First-principles data

Within r²SCAN with independent particles and rev-vdW-DF2's gap, where absorption reaches 1 per μm, Br₂CaSb₂ [R3̄m, no. 166] is found to have a photon energy at which absorption reaches 1 per μm of 1.50 eV.

BS₂ [P2₁/c, no. 14] was studied in r²SCAN with independent particles and HSE06's gap, where absorption reaches 1 per μm (remark: by direct transitions alone, 0.10 eV above the indirect gap), where its photon energy at which absorption reaches 1 per μm equals 3.51 eV.

Within r²SCAN with independent particles and HSE06's gap, where absorption reaches 1 per μm, AlCF₄MgN₂Na [Pnma, no. 62] (gap: HSE06, wavelength: 546, thickness: 500) (remark: 0.91 eV above the gap) is found to have a photon energy at which absorption reaches 1 per μm of 6.73 eV.

F₃Sn [R3̄, no. 148] was studied in r²SCAN with independent particles and HSE06's gap, where absorption reaches 1 per μm (remark: by direct transitions alone, 0.26 eV above the indirect gap), where its photon energy at which absorption reaches 1 per μm equals 4.75 eV.

Within r²SCAN with independent particles and HSE06's gap, where absorption reaches 1 per μm, LiO₆ReSr₂ [R3̄, no. 148] is found to have a photon energy at which absorption reaches 1 per μm of 3.65 eV.

Within r²SCAN with independent particles and HSE06's gap, where absorption reaches 1 per μm, K₂O₃Sn [Pnma, no. 62] (gap: HSE06, wavelength: 589, thickness: 500) is found to have a photon energy at which absorption reaches 1 per μm of 4.08 eV.

Within r²SCAN+rVV10 with independent particles and HSE06's gap, where absorption reaches 1 per μm, BrClZr [R3m, no. 160] (remark: by direct transitions alone, 0.72 eV above the indirect gap) is found to have a photon energy at which absorption reaches 1 per μm of 2.00 eV.

Ga₃InSe₄ [R3m, no. 160] (gap: HSE06, wavelength: 589, thickness: 500) was studied in r²SCAN+rVV10 with independent particles and HSE06's gap, where absorption reaches 1 per μm, where its photon energy at which absorption reaches 1 per μm equals 1.76 eV.

Li3LaSbAs [P2/m] (gap: G0W0, wavelength: 1064, thickness: 500) was studied in r²SCAN with independent particles and G0W0's gap, where absorption reaches 1 per μm (remark: by direct transitions alone, 0.52 eV above the indirect gap), where its photon energy at which absorption reaches 1 per μm equals 1.17 eV.

Within an independent-particle absorption spectrum (r²SCAN+rVV10, shifted to HSE06's gap), As₂HgSr₂ [Cmc2₁, no. 36] is found to have a photon energy at which absorption reaches 1 per μm of 0.91 eV, an electronic permittivity by independent particles of 10.75, a spread of the onset of absorption between polarisations of 0.20 eV, a birefringence at 1310 nm of 0.411, a refractive index at 1310 nm of 3.55 and a calculated height of the onset of absorption above the band gap of 0.21 eV.

NbOClF [C2] was studied in r²SCAN+rVV10 with independent particles and HSE06's gap, where absorption reaches 1 per μm (remark: by direct transitions alone, 0.27 eV above the indirect gap), where its photon energy at which absorption reaches 1 per μm equals 2.00 eV.

Al3AsS3 [Pmm2] (gap: HSE06, wavelength: 589, thickness: 500) was studied in r²SCAN with independent particles and HSE06's gap, where absorption reaches 1 per μm (remark: by direct transitions alone, 1.00 eV above the indirect gap), where its photon energy at which absorption reaches 1 per μm equals 3.66 eV.